Calculated properties

## Hf₂CSn in R3m, no. 160, (11-20) face, film 9.9 angstroms in thickness
r²SCAN results
surface energy: 2.1 J/m^2

## In₂PBi in I-42d, no. 122
HSE results
remark: doubtful: it includes the strain energy of another functional's geometry
formation energy from the elements: -0.2 eV/atom

## tetragonal SiS₂, Li incorporated on the Si sublattice, 1 in every 8 substituted
GGA-PBEsol results
total spin magnetic moment of the cell: 1 Bohr magnetons
largest on-site spin moment: 0.252 Bohr magnetons

## Cs2SrMnBr6 in P-3m1
HISS results
remark: doubtful
direction-averaged hole mass mh (harmonic mean): 2.167 m0

## Ti₂HfBa₃O₉ in P-3m1, no. 164, Sb incorporated on the Ti sublattice, 1 in every 6 substituted
SCAN+rVV10 results
total spin magnetic moment of the cell: 1 Bohr magnetons
largest on-site spin moment: 0.213 Bohr magnetons

## AlAu₃Pd in C2/m, no. 12
GGA-PBEsol results
atomic volume: 16 A^3/atom

## Mg2Rh in I4/mmm, neutral Mg vacancy, 27-atom cell
TPSS results
electronic density of states near the Fermi level (within about 0.4 eV): 0.377 states/eV per atom

## NiPt₂Co in R-3m, no. 166, (10-10) face, film 7.7 angstroms in thickness
HSE results
electronic density of states near the Fermi level (within about 0.2 eV): 0.299 states/eV per atom
spin polarization around the Fermi energy: -6.98 %
largest on-site spin moment: 2.419 Bohr magnetons

## AlDy, (110) thin film, about 10 Å thick, with lutetium in place of the outermost dysprosium
GGA-PBEsol results
electronic density of states near the Fermi level (within about 0.2 eV): 2.299 states/eV per atom
spin polarization around the Fermi energy: -79.63 %
largest on-site spin moment: 4.681 Bohr magnetons

## W₄Nb₅ in I4/mmm, no. 139, Zr incorporated on the Nb sublattice (8-fold site), 1 in every 15 substituted
r²SCAN results
a: 9.764 Å
unit cell dimension c: 3.227 Å
mean distance between the dopant and its 8 nearest neighbours: 2.876 Å
volume change per atom: 0.919 %

## TlBaSb in P6₃mc, no. 186, (11-20) face, film 9.7 angstroms in thickness
GGA-PBEsol results
electron affinity: 2.7 eV

## ordered Au₂Zn₀.₅Cd₀.₅SiSe₄ in Pm, no. 6
PET-OMat-S+D3(BJ) (machine-learned potential) results
isotropic aggregate VS: 1.092 km s⁻¹
Debye temperature from elastic constants: 127.4 K

## Ba2CuZnO4 in P4/mmm, Ga substituting for Zn, 1 in 4
r²SCAN results
electronic density of states near the Fermi level (within about 0.4 eV): 0.188 states/eV per atom

## CdBr2 in P63mc, sheet, 1 layer
HSE06+D3 results
mean nearest-neighbor separation: 2.795 Å
height difference Δz between the highest and lowest atoms: 3.123 Å
a: 4.015 Å

## SrAs3 in C2/m
GGA-PBEsol results
electronic density of states near the Fermi level (within about 0.4 eV): 0.160 states/eV per atom

## Ti5Zn4Al in P4/mmm
r²SCAN results
magnetization M: 0.5 Bohr magnetons per atom

## Zr6C3N2 in C2/m
r²SCAN results
formation energy from the elements: -1.4 eV/atom

## FeNaCs₂Br₆ in I4/mmm, no. 139, neutral Na self-interstitial, cell size N_atoms = 30
GGA-PBEsol results
remark: not the ground state
maximum host-atom displacement: 0.606 Å

## Sn₆AuPdSb₂, (100) thin film, thickness ≈ 12 Å, indices referred to the ordered cell, In substituted for the outermost Sn
GGA-PBEsol results
remark: doubtful: the cells may differ in a second way, such as a distortion that only some of them made, so their differences needn't come from the stated change
electronic density of states near the Fermi level (within about 0.2 eV): 0.404 states/eV per atom

## CuRuSr₂O₆ in I4/m, no. 87, (100) face, film 5.2 angstroms in thickness
GGA-PBEsol results
magnetization M: 0.1 Bohr magnetons per atom

## ordered NbWS₀.₅Te₃.₅ in P3m1, no. 156, neutral Te self-interstitial, 36-atom cell, μi = μi(pure element)
rVV10 results
remark: doubtful: the cell, or its vacuum, may be too small for this result
ΔEf: 2.1 eV

## AuBa₂ in I4/mcm, no. 140
PET-MAD-S 1.6 (machine-learned potential) results
remark: without LO-TO splitting
maximum zone-center phonon frequency (no LO-TO splitting): 93 cm⁻¹

## MgSnP, (10-11) film, about 8 Å thick (on the ordered crystal's own axes), with Si for the outermost Sn
LDA results
calculated band gap: 0.0 eV

## Pt₂TeSCl₄ in P1, no. 1
r2SCAN+rVV10 results
remark: doubtful: two programs disagree under rev-vdW-DF2
unit cell dimension c: 7.667 Å

## GaRh in P2₁3, no. 198
TM results
calculated band gap: 0.0 eV

## SnPd₂Ti₂ in R-3m, no. 166, (0001) face, film 9.5 angstroms in thickness
vdW-DF results
remark: doubtful
work function: 3.3 eV

## NiCaCN in P4/nmm, no. 129, (100) face, film 6.8 angstroms in thickness
HSE results
remark: doubtful: it includes the strain energy of another functional's geometry
surface energy: 1.4 J/m^2

## Cu₃NiPt₂ in C2/m, no. 12
vdW-DF-C09 results
remark: doubtful: it includes the strain energy of another functional's geometry
formation energy from the elements: -0.1 eV/atom

## GaAuCr₄C₂ in P-6m2, no. 187, (11-20) face, film 7.1 angstroms in thickness
r²SCAN results
remark: doubtful
work function: 4.1 eV

## CuPSe in Pnma, no. 62
r²SCAN results
electronic density of states near the Fermi level (within about 0.4 eV): 0.183 states/eV per atom

## Sn₃NiIr₂Sc₃ in P31m, no. 157, neutral Sn-site vacancy, cell size N_atoms = 27
HSE results
electronic density of states near the Fermi level (within about 0.4 eV): 0.314 states/eV per atom

## AuTi₄AsN₂ in P-6m2, no. 187
SevenNet-l3i5 (machine-learned potential) results
atomic volume: 13 A^3/atom